Calculations on orthorhombic rubidium germanium tribromide (Pna2_1, orthorhombic) with r2SCAN+rVV10 yield a square root of the per-axis mean-square displacement (MSD) of Rb at 0 K of 0.063 angstrom, a square root of the per-axis mean-square displacement (MSD) of Ge at 0 K of 0.051 angstrom and a square root of the per-axis mean-square displacement (MSD) of Br at 0 K of 0.061 angstrom.